Calculated properties

Crystal & System & Method & Remark & Result \\
\hline
low-density non-crystalline InGaZnO4 (mass density 4.75 g/cm³) & O atom (bonded to 2 In and 2 Zn; 3.78 Å from the defect) at an O vacancy holding one H (charge -1; as H on metal; the missing O was bonded to 2 In, 1 Ga and 1 Zn; nearest metals Zn at 2.1 Å, Ga at 2.2 Å, In at 2.6 Å, Ga at 3.2 Å and In at 3.2 Å) & HSE06 on r2SCAN geometries & such values missed their lab check; a learned potential made the glass; it may ionize in a larger cell; metals trap two of the electrons, and in HSE06 such forms are almost never as stable as charge +1; includes a lasting rearrangement of the glass & nuclear quadrupole coupling constant C_Q of ¹⁷O 3.44 MHz \\
OH-terminated amorphous SiO2 (4.1 OH nm⁻²) & reaction O-H* + Mo(NMe2)4 → O-Mo(NMe2)3* + HNMe2 (Mo(NMe2)4 = tetrakis(dimethylamido)molybdenum) at a full inhibitor layer of (dimethylamino)trimethylsilane (bound by SiMe3(NMe2) + H* → SiC3H9* + C2H7N; 2.8 per nm²), simulation cell cross-section 1.45 nm² & r2SCAN+rVV10 & not checked against measurements; one patch of a glass that a learned potential made; the slab has a lower form & reaction energy to the adsorbed products, relative to the separated reactants 1.05 eV; reaction energy between isolated reactants and isolated products 0.70 eV \\
m-HfO2 & Si_{Hf}-V_{Hf} pair, charge -3, spin 1/2, about C1 symmetry, nucleus: Hf with 7 O at 2.03 to 2.23 Å, 2.11 Å from the atom with the most spin & HSE06 hybrid DFT & the isotropic part lacks core polarization & smallest-magnitude principal value of the ¹⁷⁷Hf hyperfine tensor -24.6 MHz; intermediate-magnitude principal value of the ¹⁷⁷Hf hyperfine tensor -25.1 MHz; ¹⁷⁷Hf HFC principal value Aii (greatest in magnitude) -26.7 MHz \\